Si dangling bond (backed by two N and one O) with Sb in place of the Si near the interface of SiO2 on Si3N4, distance from interface 2 into the amorphous Si3N4: 0.7 Å / HSE06 (remark: one site in one model; this method missed its lab check) / isotropic Sb-121 hyperfine coupling of the atom with the most spin (charge state -1): 52.6 MHz